With DFT (r2SCAN), we obtain for Sc6FeP2 (space group Pmc21) an avg. Bader vol. (Sc) of 13.1 Å³, an avg. Bader vol. (Fe) of 33.5 Å³ and an avg. Bader vol. (P) of 29.7 Å³.